Calculated properties

Compound & System & Theory & Remark & Quadrupole coupling C_Q of ⁶⁷Zn [MHz] \\
\hline
amorphous InGaZnO4 & Zn atom (bonded to 6 O at 1.99 to 2.27 Å), defect-free, quenched sample 2 & HSE06 on r2SCAN geometries & such values missed their lab check; a learned potential made the glass; the sign means little, as η is near 1 & -3.0 \\